DFT results

Formula, Space group, System, Method, Closest C-Cu contact [angstrom]
cubic Cu, "Fm-3m, No. 225", "interstitial C paired with Co substituting for Cu, cell with 108 lattice sites, defect–defect distance 1.77 Å, 4 bridging host atoms, C 5-fold coordinated to Cu", DFT-r2SCAN, 1.92